A (1 0 0) slab of InPd$_{3}$ (Pmmn) (slab thickness = 9.2 Å) was studied in hybrid DFT (HSE06) (remark: doubtful: it includes the strain energy of another functional's geometry), where its surface energy equals 1.21 J m-2.
Within hybrid DFT (HSE06), a neutral Rh vacancy defect (VRh) in GaRh$_{2}$Hf (I4/mmm) (32 atoms per supercell) is found to have a mean density of states in a window of roughly ±0.4 eV centred on E$_{F}$ of 0.272 states/eV per atom.
Within hybrid DFT (HSE06), the (110) surface of Pd2AgGa (P4/mmm) (6.2 Å film) is found to have a workfunction of 4.47 eV.
A (0 0 1) slab of Ag$_{3}$Au$_{4}$ (Immm) (slab thickness = 10.0 Å) was studied in PET-OMAD-S (machine-learned potential), where its surface energy equals 1.27 J m-2.
Within DFT (r2SCAN), a (0 1 0) slab of magnesium germanium nitride (P2$_{1}$/c) (slab thickness = 9.8 Å) is found to have an electron affinity (EA) of 3.08 eV.
Within BEEF-vdW, a (0 0 1) slab of InSc$_{2}$N$_{3}$ (Pmmn) (slab thickness = 9.6 Å) is found to have a workfunction of 4.74 eV.
A neutral Zr-on-Fe antisite defect (ZrFe) in RhFe$_{3}$Zr$_{2}$ (P6$_{3}$/mmc) (relative to the pure elements, supercell of 36 atoms) was studied in DFT (PBEsol) (remark: doubtful), where its defect formation energy equals 1.09 eV.
Within DFT (PBEsol), a (1 0 0) slab of Co$_{2}$SrSb$_{2}$ (I4/mmm) (slab thickness = 8.6 Å) is found to have a workfunction of 4.00 eV.
Within DFT (r2SCAN), Al substituting for Hg in AgHg2TlS4 (I-42m) (1 in 8) is found to have a substitutional energy of -2.12 eV.
The (101) surface of Fe6Co2N (I4/mmm) (4.1 Å film) was studied in DFT (r2SCAN), where its magnetic moment per atom equals 2.43 μB per atom.
Within HISS, a Pb-on-Sn substitution (PbSn) in ordered BeSnP$_{0.5}$As$_{1.5}$ (C2) (dopant: Pb, 6.25%) is found to have a computed largest gap near E$_{F}$ of 1.592 eV and a computed energy separation between the highest filled and lowest empty states of 1.592 eV.
Within DFT (r2SCAN), a (1 1 0) slab of AlRu$_{4}$Ta$_{3}$ (P4/mmm) (slab thickness = 8.6 Å) is found to have a workfunction of 4.65 eV.
Within rev-vdW-DF2, a (0 0 1) slab of scheelite-type calcium molybdenum oxide (I4$_{1}$/a) (slab thickness = 8.5 Å) (remark: doubtful: it includes the strain energy of another functional's geometry) is found to have a surface energy of 0.61 J m-2.
A (11$\bar{2}$0) slab of NiSrGe$_{2}$ (R$\bar{3}$m) (slab thickness = 8.0 Å) was studied in DFT (LDA), where its workfunction equals 3.72 eV.
A (1 1 0) slab of HgCu$_{2}$GeS$_{2}$Te$_{2}$ (Fmm2) (slab thickness = 11.6 Å) was studied in hybrid DFT (HSE06), where its computed energy gap equals 1.39 eV.
In the lab, LaNiO3 (R-3c) shows a = 5.453, c = 13.101 Å (trigonal). LaNiO3 (R-3c) was studied in DFT (PBEsol), where its length of lattice vector a equals 5.408 angstrom and its c equals 12.94 angstrom.
A sheet of MoVS4 (C2/m) (1 layer) was studied in r²SCAN+D3(BJ), where its mean density of states in a window of roughly ±0.2 eV centred on E$_{F}$ equals 0.472 states/eV per atom.
Within r²SCAN-L, AuAl7 (Fm-3m) (remark: doubtful) is found to have a mean density of states in a window of roughly ±0.4 eV centred on E$_{F}$ of 0.353 states/eV per atom.
A (1 1 0) slab of FeLiCs$_{2}$Cl$_{6}$ (Fm$\bar{3}$m) (slab thickness = 10.6 Å) was studied in DFT (PBEsol) (remark: not the ground state), where its magnetic moment per atom equals 0.49 μB per atom.
Within DFT (PBEsol), a neutral Te vacancy (next to 3 Sb) in a sheet of ScSbSe2Te (30-atom cell) (remark: doubtful) is found to have an electron affinity (EA) of 4.44 eV.
InSb$_{2}$S$_{4}$F (C2/m) was studied in DFT (LDA), where its electron band mass equals 0.31 mₑ.
A B-on-N substitution (BN) in AlHf$_{3}$N (Cmcm) (substituted fraction x = 1/6) was studied in DFT (PBEsol), where its mean density of states in a window of roughly ±0.4 eV centred on E$_{F}$ equals 0.529 states/eV per atom.
Within DFT (r2SCAN), ZnAgHf (I4mm) is found to have a mean atomic volume of 17.5 Å³/atom.
Within DFT (r2SCAN), a neutral Cu vacancy defect (VCu) in GaCuPdO$_{4}$ (Imma) (28 atoms per supercell) is found to have a total magnetization of the cell of 1 μB and a maximum site-projected spin moment of 0.374 μB.
Within DFT (r2SCAN), a (0 0 1) slab of AgMgBa (Pnma) (slab thickness = 17.9 Å) is found to have a computed energy gap of 0.00 eV.
Within DFT (r2SCAN), a neutral Se vacancy defect (VSe) (next to 2 Hf and 1 Sn) in a sheet of Sn$_{2}$HfS$_{2}$Se$_{4}$ (27 atoms per supercell) is found to have an electron affinity (EA) of 5.33 eV.
A (0 1 0) slab of CuYO$_{3}$ (Pbcm) (slab thickness = 12.1 Å) was studied in DFT (PBEsol), where its electron affinity (EA) equals 4.95 eV.
Mg$_{2}$Ba$_{2}$AsPO (Cmcm) was studied in DFT (PBEsol), where its ΔH$_{f}$ equals -1.45 eV/atom.
In$_{2}$TaTi (P4/mmm) was studied in DFT (r2SCAN), where its mean atomic volume equals 19.1 Å³/atom.
Within r²SCAN+SOC, a Sr-on-Ba substitution (SrBa) in AgMg$_{3}$Ba$_{2}$ (R$\bar{3}$m) (substituted fraction x = 1/8) is found to have a mean density of states in a window of roughly ±0.4 eV centred on E$_{F}$ of 0.802 states/eV per atom.
Within DFT (PBEsol), a Mg-on-In substitution (MgIn) (site 3 of 4) in AlIn$_{2}$P$_{3}$ (P3m1) (substituted fraction x = 1/16) (remark: doubtful: the moment doesn't fit the electron count, so bands are partly filled on this k-mesh) is found to have a total magnetization of the cell of 0.547 μB and a maximum site-projected spin moment of 0.052 μB.
A sheet of VPt2S4Te2 (C2/m) (1 layer) was studied in MACE-MPA-0 (machine-learned potential) (remark: doubtful: it includes the strain energy of another functional's geometry), where its ΔH$_{f}$ equals -0.36 eV/atom.